DFT results

## C8H9F8N4NiP in P4/nmm
DFT-HSE06 results
theoretical direct gap Eg^dir: 3.66 eV